Computed values

When a C atom (bonded to 2 H and 2 C; one of 2 alike) of intact adsorbed BuPO3H2 on clean Ru(0001) surface (coverage 0.63 × 10¹⁴ cm⁻²) is calculated with PBEsol ΔSCF on r2SCAN+rVV10 geometries (remark: not checked against measurements), the core-level C 1s binding-energy shift (relative to C bonded to 2 H and 2 C in gaseous BuPO3H2, a mean over 2 such atoms, after adding the adsorbate-free surface's work function) is -1.23 eV.
When gaseous NiH(iPr-amd) (name: (N,N'-diisopropylacetamidinato)hydridonickel) is calculated with G0W0@ωB97X-D3(BJ)//ωB97X-D3(BJ) (remark: not checked against measurements), the electron binding energy of occupied level 13, numbered downward from the highest with degenerate levels taken together is 12.0 eV, the electron binding energy of occupied level 14, numbered downward from the highest with degenerate levels taken together is 12.0 eV, the electron binding energy of occupied level 15, numbered downward from the highest with degenerate levels taken together is 12.2 eV, the electron binding energy of occupied level 16, numbered downward from the highest with degenerate levels taken together is 12.2 eV, the electron binding energy of occupied level 17, numbered downward from the highest with degenerate levels taken together is 12.2 eV and the electron binding energy of occupied level 18, numbered downward from the highest with degenerate levels taken together is 12.3 eV.
We ran RPBE ΔSCF on r2SCAN+rVV10 geometries on an Al atom (bonded to 3 H and N, and to 3 Mo of the surface) of intact adsorbed AlH3(NMe3) on clean Mo(110) surface (coverage 0.89 × 10¹⁴ cm⁻²) (remark: its lab check passed, but had no case like this; its calibration, in a metal, may not carry over; at best metastable, as a reacted form is lower) and found that its Al 2p3/2 BE (vs. E_F, one-point calibration to experiment) is 73.25 eV.
We ran r2SCAN on HSE06 geometries on a defect pair of a Ca atom occupying an Al lattice site and a Ca atom occupying an Al lattice site in wurtzite AlN (charge 0, spin 1, about C1 symmetry, nucleus: Al with 4 N at 1.86 to 1.90 Å, 3.81 Å from the atom with the most spin) (remark: the isotropic part lacks core polarization) and found that its a_iso(²⁷Al) is -12.5 MHz and its ²⁷Al dipolar hyperfine coupling b (A_∥ = a_iso + 2b) is 0.24 MHz.
When a Si dangling bond (backed by three O) near the interface of SiO2 on Si0.75Ge0.25(110) strained to Si (4.3 Å into the amorphous SiO2 from interface 2, total charge 0, reaction: Si• + H2S → Si-SH + H) is calculated with r2SCAN (remark: one path at one site in one model; the bonds that change differ from those named; an end point may not be fully relaxed; may include a change elsewhere in the stack; only one step of a longer route, starting from an intermediate; not checked against measurements), the transition-state energy, E_TS, with the bare neutral dangling bond and H₂S in the gas phase as the energy zero is 0.60 eV and the final-state energy, E_FS, with the bare neutral dangling bond and H₂S in the gas phase as the energy zero is 0.27 eV.
We ran r2SCAN ΔSCF on r2SCAN+rVV10 geometries on an O atom (bonded to H and O, and to Zr of the surface; donating an H bond to O) of intact adsorbed H2O2 on hydroxylated (-111) face of monoclinic-phase ZrO₂ bearing 4.5 bridging OH groups per square nanometer (coverage 0.75 × 10¹⁴ cm⁻²) (remark: not checked against measurements; at best metastable, as a reacted form is lower; a bond of the surface opens) and found that its ΔBE_i(O 1s) vs. gas-phase H₂O₂, O bonded to H and O is -0.31 eV.
When volume diffusion of niobium in iridium is calculated with RPBE (remark: the same calculation in r2SCAN missed its lab check), the activation enthalpy of diffusion, including any defect formation enthalpy is 4.10 eV.
When neutral hydrolysis of the Si-O bond of Si(CF₃)(OH)₂-OSiH₃ in water (cluster model of a low-k film or silane monolayer) (3 additional explicit water molecules, pure water, associative mechanism) is calculated with PBE0-D3(BJ)/SMD//B3LYP-D4 (remark: this method missed its lab check), the ΔG(separated reactants → reactant complex) at 25 °C is -0.3 kJ mol⁻¹, the Gibbs free energy of the first transition state (Si-O bond formation) relative to the separated reactants at 25 °C is 28.8 kJ mol⁻¹, the free-energy difference at 25 °C (first intermediate, an adduct, minus separated reactants) is 23.8 kJ mol⁻¹, the G(INT2, adduct) − G(separated reactants) at 25 °C is 40.7 kJ mol⁻¹, the ΔG(INT3, adduct) vs. separated reactants at 25 °C is 39.8 kJ mol⁻¹ and the free energy of the Si–O bond-breaking transition state TS4 relative to the isolated reactants at 25 °C is 46.0 kJ mol⁻¹.
We ran PBEsol + defect scattering theory on P on Si's site near Si on Rh's site in RhSi (space group Pnma) (remark: not checked against measurements; only the initial slope, as a whole at.% may add far less) and found that its average residual resistivity per at.% over crystal directions, dilute limit is 224 μΩ cm per at.%.
When vacancy-mediated migration of Ag in PtAl₂ (space group Fm-3m) (replacing aluminum, with an aluminum-site vacancy as its partner) is calculated with PBEsol on r2SCAN geometries (remark: the same calculation in r2SCAN missed its lab check), the extrinsic diffusion activation energy (fixed vacancy concentration) is 0.88 eV.
We ran harmonic transition-state theory on r2SCAN+rVV10//rev-vdW-DF2 on the reaction SiH3N(CH3)2* → N(CH3)2* + SiH3* on Si-terminated CoSi2(111) precovered with 3.6 N(CH3)2 per nm² (lateral cell area: 1.12 nm²) (remark: the same calculation in rev-vdW-DF2 missed its lab check on clean surfaces' barriers; the barrier may be too high, as the path starts above the reactants' lowest state; the layer rearranges into a higher form than its reference, and a lower one may exist; the path may rise further; a lower path may have been missed; only an estimate, as no saddle converged; may be too fast, as any rise to the separated fragments isn't counted) and found that its 200 °C forward rate constant, log10(k/s⁻¹) is -8.1, its 300 °C forward rate constant, log10(k/s⁻¹) is -4.7, its 400 °C forward rate constant, log10(k/s⁻¹) is -2.3 and its log10(reaction probability per collision from the gas) at 300 °C, site blocking by the layer ignored is -17.0.
We ran HSE06 on a defect pair of a missing Si atom and an interstitial H atom in 4H-SiC (h configuration on the Si sublattice, M(q = 0) = 1 μ_B, M(q = -1) = 2 μ_B) (remark: may be a broken-symmetry spin state; the spin is unsure; such energies were too low in their lab check) and found that its vertical photoluminescence energy for electron capture at charge 0 is 1.42 eV, its vertical defect-to-conduction-band transition energy, initial charge -1 is 1.96 eV, its vertical photoluminescence energy for hole capture at charge -1 is 1.18 eV and its vertical excitation energy from the VBM to the defect level, initial charge state 0 is 1.72 eV.